SnSi2Ge3 (space group P3m1), B replacing Si (site 2 of 4), 1/12 substitution by GGA-PBE → lattice constant a 4.032 Å, lattice constant c 20.30 Å, mean distance from the doped site to its 4 nearest neighbours 2.181 Å, change in volume per atom -2.785 %
TaW3 (space group Cmmm) by PET-OMat-S (machine-learned potential) → shear modulus (Hill average) 108.6 GPa, Young's modulus (Hill average) 286.9 GPa, Poisson's ratio (Hill average) 0.321, longitudinal speed of sound in a polycrystal 4.741 km/s, transverse speed of sound in a polycrystal 2.435 km/s, elastic Debye temperature 318.3 K
(0001) ilmenite-type LN surface, 4.7 Å thin film by GGA-PBEsol → ionization energy 6.65 eV
(11-20) MgCdZnO3 surface (space group P3m1), 5.0 Å thin film by MACE-MPA-0 (machine-learned potential) → surface energy 0.91 J/m²